Q: What does PBE0-D3(BJ)//ωB97X-D3(BJ) give for the gas-phase abstraction from the scandium complex Sc(N(CH3)2)3 by OH, yielding Sc(CH3NCH2)(N(CH3)2)2 and H2O (remark: the same calculation in ωB97M-V missed its lab check on activation energies; the saddle lies below the separated products)?
A: The activation enthalpy at 298 K (from separated reactants, doublet path) is -221.3 kJ/mol.

Task: estimate the PW6B95-D3(BJ)//ωB97X-D3(BJ) result for the gas-phase oxidative addition Rh(EtCp) + CH3OH → RhH(CH3O)(EtCp) (remark: the same calculation in ωB97M-V missed its lab check on activation energies).
Answer: activation enthalpy at 298 K (from separated reactants, triplet path) 38.5 kJ/mol

Task: estimate the ωB97M-V//ωB97X-D3(BJ) result for the gas-phase ligand-exchange reaction RhCl3 + SiH2I2 → RhCl2I + SiH2ClI (remark: not checked against measurements; a ground state's spin is unsure; a lower saddle may exist).
Answer: activation enthalpy at 298 K (from separated reactants, triplet path) -30.5 kJ/mol

Q: What does PBE0-D3(BJ)//ωB97X-D3(BJ) give for the gas-phase ligand exchange MoH2(EtCp)2 + Zn(C2H5)2 → MoH(C2H5)(EtCp)2 + ZnH(C2H5) (remark: not checked against measurements)?
A: The activation enthalpy at 298 K (from separated reactants, singlet path) is 180.0 kJ/mol.

Task: estimate the r2SCAN-D4//ωB97X-D3(BJ) result for the protonolysis reaction SiBr3NH2(g) + NH3(g) → SiBr2(NH2)2(g) + HBr(g) (remark: the same calculation in ωB97M-V missed its lab check on activation energies).
Answer: activation enthalpy at 298 K (from separated reactants, singlet path) 8.5 kJ/mol

Q: What does PBE0-D3(BJ)//ωB97X-D3(BJ) give for the gas-phase abstraction Ru(Me-amd)2(CO)2 + CH3 → Ru(CH3NC(CH3)NCH2)(Me-amd)(CO)2 + CH4 (Me-amd: N,N'-dimethylacetamidinate) (remark: the same calculation in ωB97M-V missed its lab check on activation energies)?
A: The activation enthalpy at 298 K (from separated reactants, doublet path) is 11.5 kJ/mol.

Q: What does r2SCAN-D4//ωB97X-D3(BJ) give for the gas-phase ligand exchange GaF3 + SiH2I2 → GaF2I + SiH2FI (remark: not checked against measurements)?
A: The activation enthalpy at 298 K (from separated reactants, singlet path) is -48.9 kJ/mol.

Q: What does r2SCAN-D4//ωB97X-D3(BJ) give for the gas-phase protolysis Ru(CH3)Cp(CO)2 + CH3OH → Ru(CH3O)(CH3)(CO)2 + CpH (remark: the same calculation in ωB97M-V missed its lab check on activation energies; the saddle lies below the separated products)?
A: The activation enthalpy at 298 K (from separated reactants, singlet path) is 96.0 kJ/mol.

Task: estimate the PBE0-D3(BJ)//ωB97X-D3(BJ) result for the protonolysis reaction GeH4(g) + CH3CH(CH3)OH(g) → GeH3OCH(CH3)2(g) + H2(g) (remark: the same calculation in ωB97M-V missed its lab check on activation energies).
Answer: activation enthalpy at 298 K (from separated reactants, singlet path) 165.9 kJ/mol

Task: estimate the PW6B95-D3(BJ)//ωB97X-D3(BJ) result for the protonolysis reaction WBr5(g) + HI(g) → WBr4I(g) + HBr(g) (remark: the same calculation in ωB97M-V missed its lab check on activation energies; strong spin-orbit coupling is left out).
Answer: activation enthalpy at 298 K (from separated reactants, doublet path) 6.0 kJ/mol

Task: estimate the ωB97M-V//ωB97X-D3(BJ) result for the gas-phase ligand exchange TaHBr4 + SiH4 → TaH2Br3 + SiH3Br (remark: not checked against measurements).
Answer: activation enthalpy at 298 K (from separated reactants, singlet path) 80.1 kJ/mol

Task: estimate the PBE0-D3(BJ)//ωB97X-D3(BJ) result for the gas-phase protolysis TiBr3I + HI → TiBr2I2 + HBr (remark: the same calculation in ωB97M-V missed its lab check on activation energies).
Answer: activation enthalpy at 298 K (from separated reactants, singlet path) 46.3 kJ/mol

Task: estimate the PW6B95-D3(BJ)//ωB97X-D3(BJ) result for CpNiNO + HI → NiI(NO) + CpH (gas phase) (remark: the same calculation in ωB97M-V missed its lab check on activation energies; spin-contaminated).
Answer: activation enthalpy at 298 K (from separated reactants, singlet path) 71.9 kJ/mol

Task: estimate the PW6B95-D3(BJ)//ωB97X-D3(BJ) result for the gas-phase reaction WCl5 + SiH3OH → W(OSiH3)Cl4 + HCl (second reactant: a molecular model of a lone silanol, in its smallest model; surface modeled: silica) (remark: not checked against measurements; strong spin-orbit coupling is left out).
Answer: activation enthalpy at 298 K (from separated reactants, doublet path) -4.5 kJ/mol

Q: What does PBE0-D3(BJ)//ωB97X-D3(BJ) give for the gas-phase oxidative addition Rh(C2H4)2(acac) + SiH2Cl2 → RhH(SiHCl2)(C2H4)2(acac) (acac: acetylacetonate) (remark: the same calculation in ωB97M-V missed its lab check on activation energies)?
A: The activation enthalpy at 298 K (from separated reactants, singlet path) is 4.1 kJ/mol.

Q: What does ωB97M-V//ωB97X-D3(BJ) give for the gas-phase oxidative addition Ru(Me-amd)2(CO) + CH3OH → RuH(Me-amd)2(CH3O)(CO) (Me-amd: N,N'-dimethylacetamidinate) (remark: this method missed its lab check on activation energies; part of the path wasn't followed, so the barrier may be higher)?
A: The activation enthalpy at 298 K (from separated reactants, singlet path) is 70.7 kJ/mol.

Task: estimate the PBE0-D3(BJ)//ωB97X-D3(BJ) result for the gas-phase protolysis Al(CH3)2Cl + HBr → Al(CH3)BrCl + CH4 (remark: the same calculation in ωB97M-V missed its lab check on activation energies).
Answer: activation enthalpy at 298 K (from separated reactants, singlet path) -8.0 kJ/mol

Task: estimate the PBE0-D3(BJ)//ωB97X-D3(BJ) result for the protonolysis reaction Ti(CH3)Cl3 + HN(CH3)2 → Ti(N(CH3)2)Cl3 + CH4 in the gas phase (remark: the same calculation in ωB97M-V missed its lab check on activation energies).
Answer: activation enthalpy at 298 K (from separated reactants, singlet path) 38.6 kJ/mol

Q: What does PW6B95-D3(BJ)//ωB97X-D3(BJ) give for the GeCl3 + GeH3Cl abstraction channel of the gas-phase GeCl4 + GeH3 reaction (remark: the same calculation in ωB97M-V missed its lab check on activation energies)?
A: The activation enthalpy at 298 K (from separated reactants, doublet path) is 12.5 kJ/mol.